Relaxed structures from a DFT study of the reaction Al(CH3)3* → Al(CH3)2* + CH3* on Al-terminated Al3Ta(110) precovered with 8.6 CH3 per nm²

They can include metastable forms and reference structures, such as a clean host or a free molecule. Learned potentials proposed many of the starting structures, and made any amorphous part.

A slab (Al66C12H36Ta18), relaxed in rev-vdW-DF2 with the first 48 atoms held:
132
Lattice="10.8783 0 0 -2.7196 12.8247 0 0 0 27.5" pbc="T T F"
Al 1.36 2.138 6
Al 4.079 2.138 6
Al 6.799 2.138 6
Al 9.518 2.138 6
Al -1.36 6.412 6
Al 1.36 6.412 6
Al 4.079 6.412 6
Al 6.799 6.412 6
Al -1.36 10.687 6
Al 1.36 10.687 6
Al 4.079 10.687 6
Al 6.799 10.687 6
Al 0 0 7.36
Ta 2.72 0 7.36
Al 5.439 0 7.36
Ta 8.159 0 7.36
Ta 0 4.275 7.36
Al 2.72 4.275 7.36
Ta 5.439 4.275 7.36
Al 8.159 4.275 7.36
Al 0 8.55 7.36
Ta 2.72 8.55 7.36
Al 5.439 8.55 7.36
Ta 8.159 8.55 7.36
Al 1.36 2.138 8.72
Al 4.079 2.138 8.72
Al 6.799 2.138 8.72
Al 9.518 2.138 8.72
Al -1.36 6.412 8.72
Al 1.36 6.412 8.72
Al 4.079 6.412 8.72
Al 6.799 6.412 8.72
Al -1.36 10.687 8.72
Al 1.36 10.687 8.72
Al 4.079 10.687 8.72
Al 6.799 10.687 8.72
Ta 0 0 10.079
Al 2.72 0 10.079
Ta 5.439 0 10.079
Al 8.159 0 10.079
Al 0 4.275 10.079
Ta 2.72 4.275 10.079
Al 5.439 4.275 10.079
Ta 8.159 4.275 10.079
Ta 0 8.55 10.079
Al 2.72 8.55 10.079
Ta 5.439 8.55 10.079
Al 8.159 8.55 10.079
Al 1.387 2.141 11.449
Al 6.766 2.173 11.379
Al 9.498 2.156 11.445
Al -1.335 6.396 11.443
Al 1.392 6.412 11.444
Al 4.123 6.42 11.438
Al 6.835 6.421 11.432
Al -1.394 10.652 11.377
Al 1.339 10.666 11.445
Al 4.104 10.683 11.449
Al 4.092 2.144 11.656
Al 6.809 10.682 11.661
Ta 8.084 0.063 12.745
Ta 0.047 4.272 12.706
Ta 5.511 4.363 12.735
Ta 2.763 8.543 12.709
Ta 8.23 8.467 12.736
Ta -0.074 12.762 12.744
Al 2.752 4.322 12.92
Al 8.199 4.312 12.911
Al 0.041 8.496 12.922
Al 5.472 8.518 12.916
Al 10.819 0.119 12.955
Al 2.658 12.704 12.953
Al 6.736 2.098 13.937
Al -1.419 10.728 13.937
Al 1.482 2.171 14.188
Al -1.328 6.274 14.245
Al 1.375 6.489 14.236
Al 4.191 10.651 14.191
Al 9.52 2.325 14.256
Al 4.072 6.363 14.253
Al 6.802 6.515 14.254
Al 1.353 10.496 14.254
H 5.148 4.146 14.802
H 7.892 8.672 14.812
Al 3.47 0.355 15.155
C 5.593 3.154 15.152
C 8.327 9.67 15.159
Al 6.184 12.458 15.153
H 4.71 2.625 15.523
H 7.442 10.192 15.534
H 6.205 3.477 16.01
H -1.931 9.352 16.014
C 1.015 7.045 16.142
C 9.091 2.378 16.246
C 1.668 2.555 16.171
H 2.794 5.125 16.233
C 3.69 5.752 16.154
C 9.171 5.816 16.172
C 6.409 7.057 16.169
C 4.386 10.264 16.172
C 0.921 10.469 16.247
H 8.238 5.255 16.309
H 0.083 7.609 16.267
H 5.498 7.664 16.262
H 0.945 3.359 16.384
H 8.858 3.43 16.448
H 1.85 7.706 16.413
H 3.657 9.464 16.385
H 5.375 9.87 16.446
H 2.659 2.939 16.453
H 4.54 5.144 16.488
H -0.876 5.18 16.507
H 7.243 7.673 16.532
H 0.662 9.423 16.451
H 8.213 1.802 16.581
H 0.056 11.064 16.583
H 1.432 1.711 16.842
H 0.993 6.203 16.846
H 9.122 6.692 16.833
H 4.16 11.106 16.848
H 9.937 2.109 16.892
H 6.306 6.203 16.852
H 3.582 6.59 16.854
H 1.773 10.717 16.894
H 5.249 0.191 16.997
C 4.229 0.612 16.966
C 6.935 12.216 16.969
H 7.956 12.632 17
H 4.285 1.662 17.28
H 6.984 11.168 17.29
H 3.63 0.072 17.714
H 6.334 12.764 17.709
